Simulation summary

Crystal, Space group, System, Theory, Remark, Result
GaAs, F-43m, "Sb on As's site at the perfect screw dislocation, Burgers vector 1/2⟨110⟩, line along ⟨110⟩, core structure: glide set, reconstructed with a double period, one defect per 16.0 Å of line", r2SCAN meta-GGA, -, "Sb nearest-neighbour distance at the dislocation core (q = 0) 2.59 Å; Loewdin partial charge of the antimony atom at the dislocation core, for overall defect charge 0 0.32 e; distance of the lowest-energy site from the dislocation core centre, charge state 0 0.7 Å; excess Voronoi volume, in the undecorated dislocation core, of the lowest-energy site for defect charge 0 5.6 %"
4H-SiC, -, "C–vacancy defect pair (C(Si)–Va(Si)), on the hexagonal site of Si and the hexagonal site of Si, net spin 1 μB at charge +1 and 0 μB at charge 0", HSE06 hybrid DFT, the same atoms are lower as another defect; may be a broken-symmetry spin state; the spin is unsure; such energies were too low in their lab check, "photon energy of vertical emission on electron capture at charge +1, if radiative 1.75 eV; vertical hole photoionization energy of the defect in charge state +1 1.39 eV"
rutile SnO2, #136, "substitutional Rh on the Sn site, charge +1, spin 1, about D2h symmetry, nucleus: Sn with 6 O at 2.06 to 2.07 Å, 4.77 Å from the atom with the most spin, mean of 4 alike", HSE06 hybrid DFT, -, site spin magnetisation (Voronoi-cell integration) 0.000 electrons
atomic H adsorbed on Al-terminated RuAl(100) precovered with 5.6 Cl per nm², -, 1.07 nm² cell, r²SCAN+rVV10//rev-vdW-DF2, the same calculation in rev-vdW-DF2 missed its lab check on clean surfaces; the search may have missed a lower arrangement of the layer, "reaction energy of formation from gaseous H2 -0.50 eV; E_ads − E_ads(clean surface), positive if weaker -0.40 eV"